Computed values

compound & space group & system & method & result \\
\hline
Ti7Ni3 & P63mc & - & SevenNet-l3i5 (machine-learned potential) & elastic stiffness constant C44 17.61 GPa; isotropic Poisson ratio (VRH) 0.428; isotropic aggregate V_P 5.169 km s⁻¹; polycrystalline shear wave velocity 1.828 km s⁻¹; Θ_D (elastic) 248.3 K \\
TaTi3Si2Ge2 & Pmm2 & neutral Ta-on-Ge antisite (site 1 of 2), 32-atom cell & vdW-DF-cx & average DOS within approximately ±0.4 eV of the Fermi level 0.654 states/eV per atom \\
CdBeSe2(010) surface & No. 26 & d_slab = 13.9 Å & HSE12s & calculated electronic band gap 2.7 eV \\
MoAl & Fd-3m & (001) surface, 9.3 Å film & PBEsol & electron work function 4.0 eV \\